First-principles data

[LAK on r2SCAN geometries] amorphous InGaZnO_x (In/Ga/Zn molar ratio 1/4/1), O atom (of a hydroxyl; neighbours Ga at 2.03 Å (which has 5 O), Ga at 2.06 Å (5 O), In at 2.49 Å (5 O); H at 0.983 Å; 0.98 Å from the defect) at interstitial H (charge -1; as a hydroxyl; nearest metals Ga at 2.4 Å, Ga at 2.5 Å, Ga at 2.6 Å, Ga at 3.0 Å and In at 3.1 Å) (remark: such values missed their lab check; a learned potential made the glass; metals trap two of the electrons, and in HSE06 such forms are almost never as stable as charge +1): C_Q (e²qQ/h) of ¹⁷O = -6.01 MHz, electric-field-gradient (EFG) asymmetry η = 0.25
[LAK on r2SCAN geometries] amorphous InGaZnO_x (In/Ga/Zn molar ratio 3/1/1), In atom (bonded to 6 O; to 5 O without the defect; 3.14 Å from the defect) at an O vacancy (charge +2; the missing O was bonded to 3 In; nearest metals In at 2.2 Å, In at 2.5 Å, In at 3.1 Å, Ga at 3.5 Å and In at 3.5 Å) (remark: such values missed their lab check, which had only other elements; a learned potential made the glass): nuclear quadrupole interaction constant C_Q(¹¹⁵In) = 280 MHz
[LDA on rescaled PBEsol geometries] cubic metallic rhodium (Rh) in No. 225, ruthenium impurity atom on the (111) facet, unreconstructed stepped (332) surface, 12.3 Å wide terraces, close-packed B steps with triangular microfacets, one first-layer Rh at the step bottom replaced by Ru every 8.0 Å along the step: magnetic moment on the Ru atom = 0.0 Bohr magnetons
[RPBE//r2SCAN+rVV10] m-HfO₂(1̄11) fluorinated to 18.3 F per nm², ligand transfer F* + CH3COOH → CH3COO* + HF, which hands CH3COO to a top Hf atom (originally bonded to 5 F and 3 O), cell area 1.31 nm² (remark: not checked against measurements; other bonds change too; the ligand ends on another atom; the starting site has a lower form; the surface is metastable, as it has a lower form): ΔEr from isolated reactants to desorbed products = 0.22 eV
[RPBE+D4] Co diffusion along the coherent interface of Cu(111) with two sheets of h-BN, near-coincidence 1:1 cell, rotated through 0°, BN layer under 0.7% and 0.7% in-plane strain (remark: the same calculation in r2SCAN missed its lab check; an idealized interface; its electronic state is unsure; its dispersion energy is unsure): Em of the Co interstitial/interstitialcy along [1̄01] = 0.48 eV, Em of the Co interstitial/interstitialcy along [12̄1] = 0.48 eV
[PBEsol] a-SiO₂ surface at a coverage of 4.1 OH/nm², band of the Hf-O stretch of OH bonded to Hf (one mode per cell) at the reacting site after the step (O)2HfCl2* + H2O → (O)2HfCl(OH)* + HCl (earlier: HfCl4 binds at O-H and loses Cl as HCl, then the grafted group loses Cl as HCl to another O-H), simulation cell of 1.5 nm² (remark: not checked against measurements; one small patch, and a learned potential made the glass; the product may have lower forms; less sure, as it couples to atoms that were held; rough, from few k-points): infrared band strength per cell, summed over the two in-plane axes = 62 km/mol
[TASK] interstitial O near the interface of amorphous Al2O3 on amorphous SiO2, 2.0 Å into the amorphous Al2O3 from interface 1, bonded to 1 Al + 1 O at charge +1, bonded to 3 Al at charge -2 (remark: one site in one model; shallow levels aren't counted; includes a wider rearrangement of the stack; its depth differs with its charge): stable charge state at the VBM of amorphous Al₂O₃ = 0.00 e, thermodynamically stable charge state for EF at the a-Al₂O₃ CBM = -2 e
[r2SCAN-D4/SMD//B3LYP-D4] the aqueous reaction Si(CH3)3(NHSiF3) + HF → Si(CH3)3(NH2) + SiF4, undissociated molecules at 1 mol/L in pure water, no explicit solvent (remark: checked against only a few measurements; the continuum hydrates HF too weakly): free energy of reaction ΔGr (T = 25 °C) = -36.9 kJ/mol